First-principles data

When monoclinic TlGeCl3 (space group #11) is calculated with r2SCAN+rVV10, the electrons per atom (filled shells, Cl 3p) is 5.4 and the band centre from the valence band top (filled shells, Cl 3p) is -2.39 eV. When tetragonal Y2ScZnO (space group #123) is calculated with r2SCAN, the electrons per atom (filled shells, O 2p) is 4.9 and the band centre from the Fermi level (filled shells, O 2p) is -6.74 eV.